Simulation summary

rhombohedral LiNbO₃ (lithium niobate) [R3], ordered R3 structure with 43% unlike-atom pairs | TPSS (remark: doubtful: it includes the strain energy of another functional's geometry) | configurational energy (R3c ordering taken as zero) 135.5 meV per atom
trigonal ordered Mg₀.₅Cd₀.₅Te [P3m1], at 8 GPa | GLLB-SC | orientationally averaged effective hole mass (harmonic average) 0.384 m_0
trigonal ordered CuIn₀.₂₅Ga₀.₇₅O₂ [P-3m1] | DFT-r2SCAN | calculated E_gap 0.75 eV
monoclinic Al₂SiO₅ [C2/c] | DFT (LDA) (remark: doubtful: it includes the strain energy of another functional's geometry) | E_form -3.25 eV per atom; vs observed: Al2SiO5 (phase not stated): formation enthalpy = -619.5 kcal/mol (298 K)
tetragonal ScAs₂S₄I [P4/mmm] | PET-MAD-S 1.6 (machine-learned potential) (remark: without LO-TO splitting) | highest Γ-point phonon frequency 277 1/cm
Ta2VMoP4 [Pm] | DFT-r2SCAN | calculated E_gap 0.00 eV
PbFCl-type BaFI, under uniaxial strain of +0.8% in the [100] direction | DFT-PBEsol (remark: doubtful) | orientationally averaged effective hole mass (harmonic average) 0.860 m_0
MgZn5O6 [P3m1], +1.5% uniaxial strain along [1-100] | DFT-PBEsol | average strain perpendicular to the loading direction -0.554 %
Ru2CuAl6 [C2/m] | WC+SOC | density of states within about 0.2 eV of the Fermi energy 0.211 states/eV per atom
trigonal ordered In₀.₂₅Ga₀.₇₅Te [P3m1], under uniaxial strain of +2% in the [1-100] direction | PBE+D3(BJ) (remark: doubtful: the gap is so narrow that the bands may be crossed or inverted) | calculated lowest direct bandgap 0.103 eV
beta-strontium cyanamide | DFT-PBEsol | orientationally averaged effective hole mass (harmonic average) 0.885 m_0
Cu6ZnGe [P-6m2], +1.6% biaxial strain in the (0001) plane | LDA (VWN) | calculated E_gap 0.00 eV
trigonal Pb₃Si₅C₄ [P3m1] | PET-OMat-S (machine-learned potential) | atomic volume 17.7 Å³/atom
hexagonal VBC [P-6m2], (11-20) plane strained biaxially by +2.4%, remaining dimensions unchanged | DFT-r2SCAN | density of states within about 0.2 eV of the Fermi energy 0.582 states/eV per atom | Fermi velocity averaged over the Fermi surface 4.071 10⁵ m/s
cubic intermetallic PtInSn [F-43m] | DFT-r2SCAN | density of states within about 0.2 eV of the Fermi energy 0.305 states/eV per atom | Fermi velocity averaged over the Fermi surface 10.99 10⁵ m/s
hcp Ag [P63/mmc] | BLYP | calculated E_gap 0.00 eV; vs observed: Ag (Fm-3m): band gap = 0 eV (a metal, no gap)